Calculated properties

Q: What does GLLB-SC give for CdBH$_5$ in C2/c, no. 15?
A: The calculated bandgap energy is 3.96 eV.

Q: What does r²SCAN give for HfRhIn5 in P4/mmm?
A: The formation energy per atom is -0.28 eV per atom.